DFT results

crystal & space group & method & mean plasma frequency [eV] \\
\hline
TaCo2Al5 & I4/mmm & r2SCAN, from the Fermi surface & 1.83 \\
Ni3Pd4 & R-3m & r2SCAN, from the Fermi surface & 5.36 \\